DFT results

amorphous oxide with a metal composition of In:Ga:Zn = 10:1:1, O atom (bonded to 3 In and 1 Zn; 2.83 Å from the defect) at an O vacancy (charge +2; the missing O was bonded to 2 In and 1 Zn; nearest metals In at 2.1 Å, Zn at 2.2 Å, In at 2.6 Å, In at 3.3 Å and In at 3.4 Å); HSE06 on r2SCAN geometries (remark: such values missed their lab check; a learned potential made the glass); nuclear quadrupole coupling constant C_Q of ¹⁷O 1.67 MHz
amorphous oxide of Ga and Zn in the atomic ratio 1:5, O atom (bonded to 1 Ga and 3 Zn; 3.86 Å from the defect) at interstitial H (charge +1; as a hydroxyl; nearest metals Zn at 2.4 Å, Zn at 2.4 Å, Zn at 2.6 Å, Zn at 2.8 Å and Zn at 2.8 Å); LAK on r2SCAN geometries (remark: such values missed their lab check; a learned potential made the glass; includes a lasting rearrangement of the glass); nuclear quadrupole coupling constant C_Q of ¹⁷O 2.49 MHz
InGaZnO4 quenched into the amorphous state at 270 K ps⁻¹, O atom (bonded to 1 In, 1 Ga and 2 Zn at 1.91 to 2.37 Å), quenched structure 4, no defects; LAK on r2SCAN geometries (remark: such values missed their lab check; a learned potential made the glass); nuclear quadrupole coupling constant C_Q of ¹⁷O 4.89 MHz
amorphous oxide with a metal composition of In:Ga:Zn = 3:2:1, O atom (bonded to 2 In and 1 Ga at 1.96 to 2.09 Å), quenched structure 1, no defects; DFT (r2SCAN) (remark: such values missed their lab check; a learned potential made the glass); nuclear quadrupole coupling constant C_Q of ¹⁷O 4.86 MHz; EFG asymmetry parameter η 0.83
amorphous oxide of In and Zn in the atomic ratio 1:1, O atom (bonded to 3 In; to 3 In and 1 Zn without the defect; 2.95 Å from the defect) at an O vacancy holding two H (charge 0; as two H on metals; the missing O was bonded to 2 In and 1 Zn; nearest metals Zn at 1.9 Å, In at 2.0 Å, In at 2.1 Å, In at 3.1 Å and In at 3.4 Å); DFT (r2SCAN) (remark: such values missed their lab check; a learned potential made the glass; includes a lasting rearrangement of the glass); nuclear quadrupole coupling constant C_Q of ¹⁷O 5.23 MHz; EFG asymmetry parameter η 0.49
amorphous In-Ga-Zn oxide (In:Ga:Zn = 2:2:1), O atom (bonded to 2 In and 2 Ga at 1.86 to 2.23 Å), defect-free, quenched sample 7; LAK on r2SCAN geometries (remark: such values missed their lab check; a learned potential made the glass); nuclear quadrupole coupling constant C_Q of ¹⁷O -2.26 MHz
non-crystalline In2O3, O atom (bonded to 3 In at 2.09 to 2.12 Å), quenched structure 3, no defects; LAK on r2SCAN geometries (remark: such values missed their lab check; a learned potential made the glass); nuclear quadrupole coupling constant C_Q of ¹⁷O 3.82 MHz
amorphous In-Ga-Zn oxide (In:Ga:Zn = 1:2:1), O atom (bonded to 2 Ga and 1 Zn at 1.91 to 1.92 Å), defect-free, quenched sample 1; r2SCAN with semicore states (remark: such values missed their lab check; a learned potential made the glass); nuclear quadrupole coupling constant C_Q of ¹⁷O 3.02 MHz